{"formula": "Pnnm In4Se3(010) on I-42m Cu2ZnSiTe4(001)", "xc": "r²SCAN+rVV10", "W_sep [J/m^2]": 0.35, "shortest interatomic distance across the interface [Å]": 2.57, "potential step due to the interface dipole [eV]": -0.03}